We ran DFT (PBEsol) on the WC/2.2 nm HfO2/0.7 nm SiO2 gate stack with 3 C in the O layer and found that its interfacial work of separation is 8.18 J/m².